formula	space group	method	cell volume per atom [Å³ per atom]
intermetallic Rb<sub>3</sub>KMg<sub>2</sub>Pb<sub>2</sub>	Pm, monoclinic	DFT-PBEsol	42